DFT results

| crystal | space group | theory | remark | highest zone-center phonon [cm⁻¹] |
|---|---|---|---|---|
| Hf3Cl10 | P-1 | DFT-PBEsol | without LO-TO splitting | 351 |